| Formula | Symmetry | Case | Functional | Work function Φ [eV] |
|---|---|---|---|---|
| Co4Ni (100) surface | No. 12 | 7.1 Å film | MS-PBEl | 4.44 |